Simulation summary

We ran ωB97M-V/SMD//B3LYP-D4 with no outer waters on aqueous C3H6NO2S⁻ (singlet, protonated at thiol S; ligand, in any protonation state: L-cysteinate) and found that its intrinsic atomic orbital (IAO) charge of the most negative donor atom is -0.78 e and its most positive H atomic charge (IAO) is 0.290 e.
When gaseous MgF2 (name: magnesium difluoride) is calculated with B2GP-PLYP-D3(BJ)//ωB97X-D3(BJ) (remark: not checked against measurements), the adiabatic IP is 12.87 eV, the vertical first electron affinity is 0.35 eV, the AEA is 0.72 eV and the anion VDE is 1.36 eV.
When lithium gold germanide (Li2AuGe) in F-43m (r2SCAN structure) is calculated with DFT-HSE06, the mean Fermi velocity vF is 11.7 ×10⁵ m/s.
When the reaction Cu(hfac)2(g) + 2 [AlCl3]2(g) + 4 H2(g) → CuAl2(s) + 2 Al(hfac)Cl2(g) + 8 HCl(g) (hfac: hexafluoroacetylacetonate) is calculated with ωB97M-V with measured sublimation enthalpies and rev-vdW-DF2's formation energy of the solid (remark: this method missed its lab check), the reaction enthalpy at 298 K is 5.66 eV.
When the etch step *AlCl + *Cl → AlCl2(g) (the Al is an adatom, and takes Cl from the terrace) on (110) NiAl with 6.5 Cl nm⁻² on its terrace (0.92 nm² cell) is calculated with r2SCAN+rVV10 (remark: not checked against measurements), the ΔEr for forming the adsorbed products, before they desorb is -0.13 eV and the energy change to the adsorbed product in its lowest-energy binding mode found is -0.54 eV.
When Zn on Si's site next to a vacancy of Si in diamond cubic Si in Fd-3m (charge -2, spin 1, about C3v symmetry, nucleus: Si with 4 Si at 2.36 to 2.37 Å, 3.99 Å from the atom with the most spin, mean of 3 alike) is calculated with DFT-HSE06, the net spin within the atom's Voronoi cell is 0.024 electrons, the PAW-sphere s spin population of the atom is 0.002 electrons, the p-orbital spin population in the atom's PAW sphere is 0.009 electrons and the d-orbital spin population in the atom's PAW sphere is 0.001 electrons.
We ran ωB97M-V//r2SCAN+rVV10 on PhSH adsorbed on α-cristobalite SiO2(101) with 2.4 OSiMe3 and 2.4 OH per nm² (coverage 0.61 per nm², intact) (remark: not checked against measurements; distant slab atoms move, so it may depend on the cell's size; one of several forms of this termination) and found that its adsorbate binding energy Eb (more negative = stronger binding) is -0.73 eV.
We ran LC-ωPBE-D3(BJ)/SMD//B3LYP-D4 on the HOCl-induced oxidation in water of the Ge–Si linkage in a GeH2(SiH3)–SiH3 cluster representing SiGe (3 further explicit waters, etchant at 1 mol/L, one-step oxidation) (remark: this method missed its lab check; ωB97M-V's barriers for Ge and SiGe are far above those from measured etch rates) and found that its ΔG‡ at 25 °C (maximum rise in G from the reactants or any prior minimum) is 118.5 kJ mol⁻¹ and its log₁₀(k_TST/s⁻¹) per bond (25 °C, [etchant] = 1 M) is -8.0.
We ran transition-state theory on optB88-vdW//r2SCAN+rVV10 on tricarbonyl(trimethylenemethane)ruthenium adsorbed on a full inhibitor layer of 3-hexyne (bound by hexyne → C6H9* + ½ H2; 3.3 per nm²) on clean (110) facet of Mo (1.54 nm² cell, gas at 10 Pa) (remark: not checked against measurements; with estimated vibrations) and found that its log10 θeq of the intact molecule at 250 °C, neglecting reactions is -8.5.
When CH3C(CH)OH adsorbed on the Cu(111) surface is calculated with rev-vdW-DF2 (remark: this method missed its lab check), the formation energy E_f with respect to gaseous CH4, H2O and H2 is 3.42 eV.
We ran r2SCAN (VASP) on germanium occupying the silicon site at a fault with the (4,1) stacking sequence on the (0001) plane of C1 Si1 in P6_3mc (4H polytype, Zhdanov numbers counted towards the Si face, charge 0) and found that its Bader charge of Ge at the site nearest the fault plane is 1.5 e, its d_min(Ge–C) at the site closest to the fault plane is 1.953 angstrom, its off-center displacement of Ge at the site closest to the fault plane is 0.00 angstrom, its Bader charge of Ge far from the fault is 1.5 e, its shortest nearest-neighbour distance d(Ge–C) at a site remote from the fault is 1.955 angstrom and its distance of the Ge atom from its ideal site in the bulk-like region far from the fault is 0.00 angstrom.
We ran optB88-vdW on rev-vdW-DF2 geometries on an ordered monolayer of the phosphonic acid C12H27O3P (R-PO(OH)2 → RPO3* + H2, R = dodecyl) on clean Ru(0001) single-crystal surface (3.17 molecules per nm², 1 per cell) (remark: not checked against measurements) and found that its per-molecule reaction energy ΔEr (from the uncoated surface and gaseous reactant, ΔEr < 0 favorable) is -3.21 eV.
We ran ωB97M-V//ωB97X-D3(BJ) on the gas-phase dissociation Sn(O2CH)⁻ (rearranged) → Sn + O2CH⁻ (remark: not checked against measurements; an atom's spin-orbit lowering may be too small) and found that its fragmentation energy at 0 K is 1.58 eV.
We ran LAK + Boltzmann transport with a constant relaxation time on the Pd-Sn compound PdSn4 in Ccce (r2SCAN structure, axes c < a < b) (remark: the same calculation in r2SCAN missed its lab check on Hall coefficients for a constant mean free path; the mean Hall coefficient's sign depends on the scattering that is assumed) and found that its 295 K ordinary Hall coeff. (low field, B along a, − for electrons, + for holes) is 1.70 ×10⁻¹⁰ m³/C, its low-field Hall coefficient R0 for H ∥ b at T = 295 K is 1.92 ×10⁻¹⁰ m³/C, its low-field ordinary RH (295 K, H ∥ c) is 2.58 ×10⁻¹⁰ m³/C and its ordinary ⟨RH⟩ (295 K, B → 0, orientation average) is 2.07 ×10⁻¹⁰ m³/C.
We ran DD-r2SCAN on Cu on Ga's site next to a vacancy of As in zinc-blende GaAs in F-43m (in its lowest form at each charge) and found that its relaxation volume at charge +1, Fermi level at the top of the valence band is 13.1 Å³, its V_rel (q = +1, EF = CBM) is 31.3 Å³, its slope of defect formation energy vs. (001) biaxial tensile strain, charge state +1, Fermi level at VBM is -70 meV/%, its strain derivative of the defect formation energy for uniaxial stress along [110] (tensile strain positive), charge state +1, EF at the VBM, minimum over defect orientations is -52 meV/% and its upper limit over orientations of the formation energy vs. tensile strain slope, uniaxial stress along [110], charge +1, Fermi energy at the valence band edge is -16 meV/%.
When the gas-phase dissociative ionization e⁻ + Ru(allyl)Br → Ru(allyl) + Br⁺ + 2 e⁻ is calculated with CCSD(T)//ωB97X-D3(BJ) (remark: not checked against measurements), the 0 K thermochemical threshold energy is 15.29 eV.
When a surface Ru atom (bonded to 6 Al and 4 Ru, and to Cl of the adsorbate; 0.1 Å above the adsorbate-free surface's top heavy atom; one of 2 alike) beside intact adsorbed SiHCl3 on bare RuAl(110) (coverage 1.00 per nm²) is calculated with PBEsol ΔSCF on r2SCAN+rVV10 geometries (remark: its lab check passed, but had no case like this; at best metastable, as a reacted form is lower), the Ru 3d5/2 binding energy shift relative to the substrate peak is 0.03 eV.
We ran PBEsol on r2SCAN geometries on substitutional Cu on the Ru site in amorphous Ru46W28N26 (mean over sites) (remark: not checked against measurements; a learned potential made the glass; only 1 site gave a value; sites were chosen for an easy hop of the host's atom) and found that its hopping barrier to a neighbouring vacant Ru site is 0.27 eV and its vacancy-assisted diffusion activation energy measured from the Ru self-diffusion value (difference of migration barriers, less the binding to the vacancy) is -0.56 eV.
We ran ωB97M-V//r2SCAN+rVV10 on the reaction Sn* + 4 F* + 2 Hacac(g) → Sn vacancy + SnF2(acac)2(g) + 2 HF(g) at a top Sn atom (originally bonded to 6 F) on (001)-oriented SnF4 surface (1.65 nm² cell) (remark: r2SCAN+rVV10 missed its lab check on which materials etch) and found that its ΔE_rxn per atom removed (overall reaction) is 3.23 eV.
We ran harmonic transition-state theory on r2SCAN+rVV10//rev-vdW-DF2 on the reaction SiH4* → SiH3* + H* on Ni/Si-terminated NiSi(111) precovered with 1.9 (Cp) per nm² (1.54 nm² cell) (remark: the same calculation in rev-vdW-DF2 missed its lab check on clean surfaces' barriers; the surface itself rearranges) and found that its log10(k1/s⁻¹), forward step, T = 200 °C is 13.0, its log10(k1/s⁻¹), forward step, T = 300 °C is 12.8, its log10(k1/s⁻¹), forward step, T = 400 °C is 12.4, its log10 of the reverse rate constant in s⁻¹ at 300 °C, per site at unit coverages is 1.5 and its log10 of the reactive sticking coefficient at 300 °C, neglecting site blocking by the layer is 0.0.
We ran B2GP-PLYP-D3(BJ)//ωB97X-D3(BJ) on the gas-phase dissociative electron attachment e⁻ + CCl2I2 → CCl2I + I⁻ (remark: not checked against measurements) and found that its 0 K thermochemical threshold energy is -1.29 eV.
We ran scalar-relativistic LDA on the Ne + Lu system (two neutral atoms in free space) (lowest electronic state found, head-on collision, by centre-of-mass energy) (remark: not checked against measurements) and found that its distance of closest approach at 1 eV is 1.963 angstrom, its distance of closest approach at 3 eV is 1.707 angstrom, its distance of closest approach at 10 eV is 1.448 angstrom, its distance of closest approach at 30 eV is 1.205 angstrom, its distance of closest approach at 100 eV is 0.929 angstrom and its distance of closest approach at 300 eV is 0.709 angstrom.
When EtSH adsorbed on bare monoclinic HfO2(-111) (coverage 0.76 per nm², intact) is calculated with r2SCAN+rVV10 (remark: at best metastable, as a reacted form is lower in r2SCAN+rVV10), the net charge of the adsorbed species by Bader partitioning is 0.04 e and the adsorption-induced vacuum level shift is -0.34 eV.
When vacancy-compensated Er-doped Pca2₁ ZrO2, Er on 6.25% of cation sites and vacancies on 1.56% of O sites ((111) film at +2% biaxial strain, one quasi-random Zr30Er2O63 cell, single domain, axis 1 the long one and 3 along the polarization as counted from fluorite) is calculated with r2SCAN+rVV10 (remark: not checked against measurements), the substrate-clamped piezoelectric constant d33,f in the out-of-plane direction is 1.15 pm/V.